{"compound": "Ag2At6AuLi3", "space_group": "P31m, #157", "method": "PET-MAD-S 1.6 (machine-learned potential)", "mean atomic volume [A^3/atom]": 38}
{"compound": "PdGe2TeS4Se", "space_group": "P1", "method": "r2SCAN+D3(BJ)", "ΔEf [eV/atom]": -0.3}
{"compound": "Ca2O10SiSnTi2", "space_group": "C2, #5", "system": "+2.25% biaxial strain in the (010) plane, other dimensions held", "method": "rigid-ion Morse (force field)", "energy relative to the unstrained structure [meV per atom]": 8.747, "mean in-plane stress σ∥ (positive = tensile) [GPa]": 4.637}
{"compound": "ordered Sn1.5Si1.5Pb", "space_group": "P3m1, #156", "system": "+0.5% biaxial strain in the (10-10) plane", "method": "PBEsol+D3(BJ)", "energy relative to the unstrained structure [meV per atom]": 0.498, "mean in-plane stress σ∥ (positive = tensile) [GPa]": 0.532}